Simulation summary

crystal  symmetry  system  method  remark  result
ZnInGaO4  R3m, rhombohedral  Mg at the In position (Mg_In), ordered host, defect charge -1, carrier scattering of phonons omitted, direction-averaged  PBEsol (partly with r2SCAN force constants) + T-matrix and Boltzmann transport  the same calculation in r2SCAN missed its lab check on dopants that give free carriers; the defect's scattering is probably a little low; the real, disordered material conducts heat much less well  phononic thermal conductivity at 300 K with 1 × 10¹⁷ defects per cubic centimeter 23.2 W/(m K); lattice thermal conductivity at 300 K for a defect concentration of 1 × 10¹⁸ cm⁻³ 23.2 W/(m K); κL at 300 K with 1 × 10¹⁹ defects/cm³ 23.0 W/(m K); 300 K lattice thermal conductivity at a defect density of 1E20 cm-3 21.4 W/(m K); κL at 300 K with 1 × 10²¹ defects/cm³ 14.9 W/(m K)
MeNH2 adsorbed on α-cristobalite SiO2(101) with 2.4 OSiMe3 and 2.4 OH per nm²  -  non-dissociative adsorption, θ = 0.61 nm⁻²  r2SCAN+rVV10  not checked against measurements; distant slab atoms move, so it may depend on the cell's size; one of several forms of this termination  adsorption energy (negative if bound) -0.82 eV